formula & space group & case & theory & remark & result \\
\hline
(pentafluorophenyl)silver(I) (AgC$_6$F$_5$) & No. 63 & (1 1 0) slab, top layer F, then F, C, CF and C & r²SCAN+rVV10 & - & outward displacement of the outermost F atoms relative to the slab centre -0.01 Å \\
ordered Mg$_{0.5}$Hg$_{0.25}$Cd$_{0.25}$S & No. 121 & vacancy on the Hg sublattice (VHg) & r²SCAN with HSE06 band edges & further charges may be stable & PL FWHM (300 K, electron capture, initial charge -1) 0.43 eV \\